Computed values

We ran rev-vdW-DF2 on the surface reaction SiH$_2$Cl$_2$* → SiHCl$_2$* + H* on the silicon-terminated (111) face of C54-phase TiSi$_2$ at an initial CH$_3$ coverage of 10.3 per nm² (1.36 nm² of surface per periodic cell) (remark: the layer has a lower arrangement that the search missed; the surface itself rearranges; counts from the reactant's rearranged layer; may include a further rebuilding of the surface; the barrier may be too low, as DFT didn't follow the whole path) and found that its length of the breaking Si-H bond in the transition state is 2.57 Å, its absolute value of the transition-state imaginary frequency, frozen slab is 46 cm^-1, its net Bader charge of the adsorbate at the transition state is -0.99 e and its ZPE(TS) − ZPE(reactant state) is -0.10 eV.

We ran rev-vdW-DF2 on *SiHI$_2$ → *SiI$_2$ + *H on the Si/Ti-terminated Ti$_5$Si$_3$(0001) facet (remark: the program warned about an electronic state) and found that its length of the breaking Si-H bond in the transition state is 2.11 Å, its absolute value of the transition-state imaginary frequency, frozen slab is 535 cm^-1, its net Bader charge of the adsorbate at the transition state is -1.13 e and its ZPE(TS) − ZPE(reactant state) is -0.04 eV.

We ran rev-vdW-DF2 on the reaction SiH2I2* → SiHI2* + H* on Si-terminated MnP-type RhSi(011) (axes b < a < c) precovered with 4.4 CH2CHCH2 per nm² (1.58 nm² cell) (remark: the barrier may be too low, as DFT didn't follow the whole path) and found that its length of the breaking Si-H bond in the transition state is 2.10 Å, its absolute value of the transition-state imaginary frequency, frozen slab is 578 cm^-1, its net Bader charge of the adsorbate at the transition state is -0.30 e and its ZPE(TS) − ZPE(reactant state) is -0.13 eV.